[HSE06 on r2SCAN+rVV10 geometries] defect-pyrochlore-type NaTaO₃, stress-free, space group Fd-3m (remark: not checked against measurements; the defect-pyrochlore cell's phonons weren't tested): calculated band gap = 4.26 eV
[r2SCAN] layered hexagonal Al₀.₇₅Sc₀.₂₅N doped with 16.7 cat% La, held flat, epitaxially strained to the (0001) plane of the wurtzite phase at +1% biaxial strain, single Al₂₈Sc₁₂La₈N₄₈ SQS (remark: the same calculation in HSE06 missed its lab check): calculated band gap (counting any defect levels) = 1.81 eV
[HSE06 on r2SCAN+rVV10 geometries] titanium-doped tetragonal-phase ZrO₂ (P42/nmc), doping level 6.25% of cation sites, fully relaxed, single Zr₃₀Ti₂O₆₄ SQS (remark: not checked against measurements): calculated band gap (counting any defect levels) = 5.11 eV
[HSE06 on r2SCAN+rVV10 geometries] wurtzite-structure AlN with 16.7% of its cation sites occupied by Sc, +2% biaxially strained (0001) film, disorder represented by a single Al₄₀Sc₈N₄₈ SQS, concerted polarization flip through the flat-layered hexagonal structure: calculated band gap (at the transition state) = 3.24 eV
[HSE06 on r2SCAN+rVV10 geometries] Ba-doped Pbcn HfO₂ (6.25 cat.% Ba) with compensating O vacancies on 3.12% of O sites, fully relaxed, single Hf₃₀Ba₂O₆₂ SQS (remark: not checked against measurements): calculated band gap (counting any defect levels) = 5.85 eV
[HSE06 on r2SCAN+rVV10 geometries] h-ZnO (layers fixed flat) with 25% Mg on the cation sublattice in fully substituted c-axis columns, Zn₃₆Mg₁₂O₄₈ supercell, cell shape and volume relaxed to zero stress (remark: this method missed its lab check): calculated band gap (counting any defect levels) = 2.94 eV
[HSE06 on r2SCAN+rVV10 geometries] polar orthorhombic (space group No. 29) Hf₀.₅Zr₀.₅O₂ with Ge on 3.12% of cation sites and uncompensated V_O on 3.12% of the O sublattice, zero external stress, single Zr₁₆Hf₁₅GeO₆₂ SQS cell, concerted ferroelectric switching by O migration across the cation layers via Pbcm: calculated band gap (at the transition state) = 3.13 eV
[LDA] HfO₂:Sn (6.25 cat%) in the monoclinic P21/c phase, in-plane lattice fixed to the polar phase's (001) plane at -2% biaxial strain, most stable orientation of this phase, one Hf₃₀Sn₂O₆₄ special quasirandom structure (remark: not checked against measurements): calculated band gap (counting any defect levels) = 3.79 eV
[PBEsol] wurtzite GaN with Be on 12.5% of the cation sites and Ti on 12.5% of the cation sites, stress-free, one quasi-random Ga36Be6Ti6N48 cell (remark: the same calculation in HSE06 missed its lab check): calculated band gap (counting any defect levels) = 1.59 eV
[HSE06 on r2SCAN+rVV10 geometries] anatase cell of 8 TiO₂ units in which strontium replaces 2 of the titanium atoms and 2 oxygen atoms are missing, lowest-energy arrangement identified, zero stress, space group P1̄ (remark: not checked against measurements; the anatase cell is probably only metastable; the anatase cell is partly reconstructed): calculated band gap = 4.22 eV
[DD-PBE0 on r2SCAN+rVV10 geometries] Ba-alloyed SrTiO₃ perovskite with 3 Ba on the Sr sublattice per 4 formula units, lowest arrangement found, (001) film at +2% biaxial strain, space group Pmm2 (remark: not checked against measurements; for one orientation of the dopants): calculated band gap = 3.84 eV
[DD-PBE0 on r2SCAN+rVV10 geometries] rutile phase of TiO₂, P42/mnm film, (001) orientation, in-plane lattice interpolated 25% from unstrained toward RuO₂ (remark: not checked against measurements): calculated band gap = 3.00 eV
[HSE06 on r2SCAN+rVV10 geometries] Al-substituted polar orthorhombic Hf₀.₅Zr₀.₅O₂ with Al on 6.25% of cation sites and 1.56% of the O sites vacant to compensate it, (001)-oriented film at 0% epitaxial strain, biaxial, one Hf₁₅Zr₁₅Al₂O₆₃ special quasirandom structure, uniform switching through the Pbcm phase, oxygen ions passing through the cation planes: calculated band gap (at the transition state) = 4.90 eV
[HSE06 on r2SCAN+rVV10 geometries] erbium-doped AlN, rocksalt phase, doping level 4.17% of cation sites, fully relaxed, single Al₄₆Er₂N₄₈ SQS (remark: this method missed its lab check; 4f levels left out): calculated band gap (counting any defect levels) = 5.28 eV
[r2SCAN+rVV10] Ga-substituted polar orthorhombic Hf₀.₅Zr₀.₅O₂ with Ga on 6.25% of cation sites and 1.56% of the O sites vacant to compensate it, in-plane lattice fixed to the polar phase's (001) plane at 0% biaxial strain, most stable orientation of this phase, one Hf₁₅Zr₁₅Ga₂O₆₃ special quasirandom structure (remark: not checked against measurements): calculated band gap (counting any defect levels) = 4.02 eV
[r2SCAN+rVV10] Zn/Zr co-substituted wurtzite AlN with cation-site fractions of 16.7% Zn and 16.7% Zr, (0001) epitaxial film, 0% biaxial strain, alloy modeled by one Al₃₂Zn₈Zr₈N₄₈ SQS (remark: the same calculation in HSE06 missed its lab check): calculated band gap (counting any defect levels) = 2.16 eV
[HSE06 on r2SCAN+rVV10 geometries] Hf₀.₅Zr₀.₅O₂ in the tetragonal P42/nmc structure with Gd replacing 12.5% of the cations, charge-balanced by vacancies on 3.12% of the O sites, in-plane lattice fixed to the polar phase's (001) plane at +2% biaxial strain, most stable orientation of this phase, one Hf₁₄Zr₁₄Gd₄O₆₂ special quasirandom structure (remark: not checked against measurements; the tetragonal cell is distorted, and is tetragonal only on average; 4f levels left out): calculated band gap (counting any defect levels) = 5.58 eV
[HSE06 on r2SCAN+rVV10 geometries] Mo-substituted orthorhombic Pca2_1 ZrO₂ (Mo on 12.5% of cation sites) compensated by vacancies on 6.25% of cation sites, zero stress, one Zr₂₆Mo₄O₆₄ SQS supercell, coherent switching path through the t-phase (remark: the tetragonal structure is distorted): calculated band gap (at the transition state) = 2.47 eV
[HSE06 on r2SCAN+rVV10 geometries] orthorhombic antipolar ZrO₂ (space group No. 61, Pbca) containing barium on 3.12% of its cation sites and charge-balancing oxygen vacancies on 1.56% of its O sites, in-plane lattice fixed to the polar phase's (001) plane at -3% biaxial strain, most stable orientation of this phase, one Zr₃₁BaO₆₃ special quasirandom structure (remark: not checked against measurements): calculated band gap (counting any defect levels) = 5.34 eV
[r2SCAN+rVV10] antipolar orthorhombic (Pbca) ZrO2 with Cd on 6.25% of the cation sites and compensating vacancies on 3.12% of the O sites, stress-free, one quasi-random Zr30Cd2O62 cell (remark: not checked against measurements): calculated band gap (counting any defect levels) = 3.65 eV
[DD-PBE0 on r2SCAN+rVV10 geometries] anatase TiO₂ co-doped with 1 V on Ti and 1 N on O sites per 8 formula units, lowest-energy configuration in the search, zero-stress geometry, symmetry Cm (remark: not checked against measurements): calculated band gap = 2.85 eV
[HSE06 on r2SCAN+rVV10 geometries] wurtzite GaN with Mg on 33.3% of the cation sites and Ta on 16.7% of the cation sites, stress-free, one quasi-random Ga24Mg16Ta8N48 cell, lowest unconstrained path found for polarization reversal in 48 formula units: calculated band gap (at the transition state) = 2.71 eV
[PBEsol] Pca21-phase HfO₂ doped with 6.25% Al and 6.25% Sc (cation-site basis) and containing 3.12% compensating O vacancies (O-site basis), fully relaxed, single Hf₂₈Al₂Sc₂O₆₂ SQS (remark: not checked against measurements): calculated band gap (counting any defect levels) = 4.07 eV
[DD-PBE0 on r2SCAN+rVV10 geometries] rutile TiO₂ with 2 Ti replaced by Al and 1 oxygen vacancy in a supercell of 24 formula units, lowest arrangement found, stress-free, space group Amm2 (remark: not checked against measurements): calculated band gap = 3.21 eV
[HSE06 on r2SCAN+rVV10 geometries] (Ca, Ti) co-doped layered hexagonal GaN with 25% Ca and 25% Ti on the cation sites, layers held flat, fully relaxed, single Ga₂₄Ca₁₂Ti₁₂N₄₈ SQS (remark: this method missed its lab check): calculated band gap (counting any defect levels) = 1.91 eV
[PBEsol] Be-doped rock-salt MgO (1 Be replacing Mg in 16 formula units), (001)-oriented film under +2% biaxial strain, space group Cm (remark: not checked against measurements): calculated band gap = 4.28 eV
[r2SCAN+rVV10] CaHfO₃ in its perovskite form, (001)-oriented film under -1% biaxial strain, space group P21/m (remark: not checked against measurements): calculated band gap = 5.05 eV
[LDA] wurtzite GaN with La on 8.33% of the cation sites, (0001) film at -1% biaxial strain, one quasi-random Ga44La4N48 cell (remark: the same calculation in HSE06 missed its lab check): calculated band gap (counting any defect levels) = 1.64 eV
[HSE06] tetragonal (P42/nmc) HfO2 with Fe on 18.8% of the cation sites and compensating vacancies on 4.69% of the O sites, stress-free, one quasi-random Hf26Fe6O61 cell (remark: not checked against measurements; the tetragonal cell is distorted, and is tetragonal only on average): calculated band gap (counting any defect levels) = 3.49 eV
[HSE06 on r2SCAN+rVV10 geometries] cerium-doped tetragonal-phase HfO₂ (P42/nmc), doping level 6.25% of cation sites, in-plane lattice fixed to the polar phase's (001) plane at 0% biaxial strain, most stable orientation of this phase, one Hf₃₀Ce₂O₆₄ special quasirandom structure (remark: not checked against measurements): calculated band gap (counting any defect levels) = 4.23 eV
[LDA] Hf₀.₅Zr₀.₅O₂ in the monoclinic P21/c phase with cation-site fractions of 6.25% Y and 6.25% Sc and a compensating O-site vacancy fraction of 3.12%, fully relaxed, single Hf₁₄Zr₁₄Y₂Sc₂O₆₂ SQS (remark: not checked against measurements): calculated band gap (counting any defect levels) = 3.60 eV
[HSE06 on r2SCAN+rVV10 geometries] wurtzite AlN with B on 8.33% of the cation sites, (0001) film at -2% biaxial strain, one quasi-random Al44B4N48 cell, uniform polarization reversal through the layered hexagonal structure: calculated band gap (at the transition state) = 5.17 eV